r²SCAN on a learned potential's geometries gives an extra Br atom in amorphous WN (mean over cells) (remark: a learned potential made the glass; too high, as those sites weren't relaxed in DFT) a median energy of its other sites above the most stable of 5.05 eV. r²SCAN on a learned potential's geometries predicts that an additional B atom in a-W2N (mean over cells) (remark: a learned potential made the glass; too high, as those sites weren't relaxed in DFT) has a median energy of its other sites above the most stable of 3.15 eV.